[HSE06] stannite Ag2CoSnS4, biaxially strained by +0.8% in the (100) plane: theoretical band gap = 1.53 eV